Compound  Space group  Case  Functional  Remark  Result  measured
Ni5Ti2  R-3m, rhombohedral  -  DFT-r2SCAN  -  calculated density 7.573 g cm⁻³; nearest-neighbor distance averaged over all atoms 2.500 Å; a-axis lattice constant 2.593 Å; unit-cell edge length c 43.95 Å; mean Ni-site bond distance (CN = 12) 2.543 Å  -
Li2SnTe3  Cm, monoclinic  Cm order  DFT-HSE06  -  calculated density 4.407 g cm⁻³; nearest-neighbor distance averaged over all atoms 2.675 Å; a-axis lattice constant 7.836 Å; b 13.66 Å; unit-cell edge length c 7.644 Å; conventional-cell β 108.3 degrees  -
AlN6Sc5  P4/mmm, tetragonal  -  DFT-r2SCAN  -  calculated density 4.216 g cm⁻³; nearest-neighbor distance averaged over all atoms 2.155 Å; a-axis lattice constant 3.157 Å; unit-cell edge length c 13.27 Å; mean Al-site bond distance (CN = 6) 2.173 Å  -
Al2Ru  Cmcm, orthorhombic  -  DFT-r2SCAN  -  calculated density 6.241 g cm⁻³; nearest-neighbor distance averaged over all atoms 2.568 Å; a-axis lattice constant 3.143 Å; b 12.68 Å; unit-cell edge length c 4.141 Å; shortest distance between ruthenium and a neighbouring atom 2.548 Å  Al2Ru (Fddd): density = 6.206 g/cm³ (X-ray)
Au3Ca2O6Ru  C2/m, monoclinic  -  DFT-r2SCAN  -  calculated density 7.999 g cm⁻³; nearest-neighbor distance averaged over all atoms 2.046 Å; a-axis lattice constant 5.822 Å; b 10.15 Å; conventional-cell β 108.4 degrees  -
Nb2ReS8V  Imm2, orthorhombic  -  rVV10  -  calculated density 4.968 g cm⁻³; nearest-neighbor distance averaged over all atoms 2.443 Å; a-axis lattice constant 3.267 Å; b 24.49 Å; unit-cell edge length c 5.676 Å; mean Nb-site bond distance (CN = 6) 2.481 Å  -
Be4CdS2Se3  Imm2, orthorhombic  -  DFT-r2SCAN  -  calculated density 4.148 g cm⁻³; nearest-neighbor distance averaged over all atoms 2.221 Å; a-axis lattice constant 3.650 Å; b 3.674 Å; unit-cell edge length c 26.84 Å; mean Be-site bond distance (CN = 4) 2.207 Å  -
rock-salt OSr  -  +1% biaxial strain in the (110) plane  DFT-HSE06  -  calculated density 4.923 g cm⁻³; nearest-neighbor distance averaged over all atoms 2.588 Å; shortest O nearest-neighbour distance 2.588 Å; maximum distance from O to its first-shell neighbors 2.609 Å; out-of-plane strain ε⊥ for the (110) orientation -0.607 %  unstrained OSr (rock-salt, Fm-3m): density = 5.1 g/cm³
ordered In0.25Ga0.75N  R3m, rhombohedral  -  DFT-PBEsol  -  calculated density 6.383 g cm⁻³; nearest-neighbor distance averaged over all atoms 1.959 Å; a-axis lattice constant 3.261 Å; unit-cell edge length c 32.20 Å; mean Ga-site bond distance (CN = 3) 1.967 Å  -
HfMn2Ta  I41/amd, tetragonal  -  DFT-PBEsol  -  calculated density 13.51 g cm⁻³; nearest-neighbor distance averaged over all atoms 2.621 Å; a-axis lattice constant 6.136 Å; unit-cell edge length c 12.26 Å  -
Ca6Y2O  Fm-3m  -  DFT-r2SCAN  -  calculated density 2.383 g cm⁻³; nearest-neighbor distance averaged over all atoms 2.774 Å; a-axis lattice constant 10.66 Å; mean Y-site bond distance (CN = 12) 3.772 Å  -
ordered Hf0.75Ti0.25O2  P-4m2, tetragonal  -  DFT-r2SCAN  -  calculated density 9.227 g cm⁻³; nearest-neighbor distance averaged over all atoms 2.013 Å; a-axis lattice constant 3.521 Å; unit-cell edge length c 10.33 Å; mean Ti-site bond distance (CN = 4) 1.979 Å  -
AgCaScTe3  Cmcm, orthorhombic  -  DFT-PBEsol  -  calculated density 6.009 g cm⁻³; nearest-neighbor distance averaged over all atoms 2.836 Å; a-axis lattice constant 4.173 Å; b 14.01 Å; unit-cell edge length c 10.88 Å; mean Ca-site bond distance (CN = 10) 3.385 Å  -
Ag2HgS3SeSn  Pm, monoclinic  -  DFT-PBEsol  -  calculated density 5.872 g cm⁻³; nearest-neighbor distance averaged over all atoms 2.463 Å; a-axis lattice constant 7.202 Å; b 8.220 Å; unit-cell edge length c 7.323 Å; conventional-cell β 112.1 degrees  -
HfSn2SiO8  Pmm2  -  DFT-HSE06  -  calculated density 7.149 g cm⁻³; nearest-neighbor distance averaged over all atoms 1.914 Å; a-axis lattice constant 6.528 Å; b 6.621 Å; unit-cell edge length c 6.148 Å  -
Ag2HfSO6  R3  -  DFT-HSE06  -  calculated density 6.972 g cm⁻³; nearest-neighbor distance averaged over all atoms 1.848 Å; a-axis lattice constant 5.125 Å; unit-cell edge length c 16.41 Å; mean S-site bond distance (CN = 6) 1.671 Å  -
Co2Cr  Pnma, orthorhombic  -  DFT-PBEsol  -  calculated density 9.198 g cm⁻³; nearest-neighbor distance averaged over all atoms 2.399 Å; a-axis lattice constant 4.248 Å; b 3.903 Å; unit-cell edge length c 7.398 Å; mean Co-site bond distance (CN = 12) 2.435 Å  -
Ti2NbSe3Te3  P3m1  -  r2SCAN+rVV10  -  calculated density 6.065 g cm⁻³; nearest-neighbor distance averaged over all atoms 2.664 Å; a-axis lattice constant 3.633 Å; unit-cell edge length c 19.36 Å; mean Ti-site bond distance (CN = 6) 2.658 Å  -
CoPd4  I4/m, tetragonal  spins alternating (101) planes  DFT-PBEsol  -  calculated density 11.60 g cm⁻³; nearest-neighbor distance averaged over all atoms 2.673 Å  -
BaSr2Bi2O6  I4/mmm  -  DFT-HSE06  -  calculated density 6.811 g cm⁻³; nearest-neighbor distance averaged over all atoms 2.258 Å; a-axis lattice constant 4.524 Å; unit-cell edge length c 19.69 Å; mean Bi-site bond distance (CN = 5) 2.219 Å  -
AlGa3Sn4S4  Pm  at 3 GPa  rVV10  doubtful: the cells may differ in a second way, such as a distortion that only some of them made, so their differences needn't come from the stated change  calculated density 4.954 g cm⁻³; nearest-neighbor distance averaged over all atoms 2.449 Å; shortest Sn nearest-neighbour distance 2.704 Å; maximum distance from Sn to its first-shell neighbors 2.754 Å; volumetric strain -8.850 %  -
Cu3Ga3S5Se  P31m, trigonal  -  DFT-HSE06  -  calculated density 5.015 g cm⁻³; nearest-neighbor distance averaged over all atoms 2.317 Å; a-axis lattice constant 6.222 Å; unit-cell edge length c 6.310 Å; mean Ga-site bond distance (CN = 6) 2.502 Å  -
Ga2Mg2O2Se3  P-3m1, trigonal  -  r2SCAN+D3(BJ)  -  calculated density 4.607 g cm⁻³; nearest-neighbor distance averaged over all atoms 2.136 Å; a-axis lattice constant 3.629 Å; unit-cell edge length c 14.44 Å; O-site bond distance averaged over the first neighbor shell 1.791 Å  -
Ge2NbW2  P4/mbm, tetragonal  -  DFT-r2SCAN  -  calculated density 12.70 g cm⁻³; nearest-neighbor distance averaged over all atoms 2.625 Å; a-axis lattice constant 7.041 Å; unit-cell edge length c 3.195 Å; mean W-site bond distance (CN = 6) 2.609 Å  -
ZrMo2Se8  C2/m  -  r2SCAN+D3(BJ)  -  calculated density 5.427 g cm⁻³; nearest-neighbor distance averaged over all atoms 2.440 Å; a-axis lattice constant 11.03 Å; b 7.653 Å; unit-cell edge length c 6.751 Å; conventional-cell β 100.9 degrees  -
AuFSeSr  P4/nmm, tetragonal  -  DFT-PBEsol  -  calculated density 8.241 g cm⁻³; nearest-neighbor distance averaged over all atoms 2.624 Å; a-axis lattice constant 4.133 Å; unit-cell edge length c 9.023 Å; mean Au-site bond distance (CN = 4) 2.757 Å  -
AuCrPt6  P4/mmm, tetragonal  spins alternating (110) planes  DFT-r2SCAN  -  calculated density 19.21 g cm⁻³; nearest-neighbor distance averaged over all atoms 2.743 Å  -
CoCu5Ni2  I4/mmm, tetragonal  -  DFT-r2SCAN  -  calculated density 9.149 g cm⁻³; nearest-neighbor distance averaged over all atoms 2.491 Å; a-axis lattice constant 3.568 Å; unit-cell edge length c 14.08 Å; mean Co-site bond distance (CN = 12) 2.529 Å  -
O2SbSc2  I4/mmm, tetragonal  -  DFT-r2SCAN  -  calculated density 4.863 g cm⁻³; nearest-neighbor distance averaged over all atoms 2.331 Å; a-axis lattice constant 3.634 Å; unit-cell edge length c 12.60 Å; mean Sc-site bond distance (CN = 4) 2.077 Å  -
In2Zn5  R-3m, rhombohedral  -  DFT-PBEsol  -  calculated density 7.194 g cm⁻³; nearest-neighbor distance averaged over all atoms 2.626 Å; a-axis lattice constant 4.185 Å; unit-cell edge length c 25.41 Å; Zn-site bond distance averaged over the first neighbor shell 2.728 Å  -
Mn5W4  P-3m1, trigonal  -  DFT-PBEsol  -  calculated density 14.39 g cm⁻³; nearest-neighbor distance averaged over all atoms 2.501 Å; a-axis lattice constant 4.177 Å; unit-cell edge length c 7.716 Å; mean Mn-site bond distance (CN = 8) 2.577 Å  -
GaMgNi2  P4/mmm, tetragonal  -  DFT-r2SCAN  -  calculated density 6.837 g cm⁻³; nearest-neighbor distance averaged over all atoms 2.508 Å  -